crystal & space group & functional & remark & result \\
\hline
Mn2GeWO6 & R3 & r2SCAN+U & - & shear modulus 42 GPa; Young's modulus 118 GPa \\
Rh3V2O10 & P42/mnm & r2SCAN+rVV10 & the magnetic order is undecided & total magnetic moment per atom 0.07 μ_B/atom \\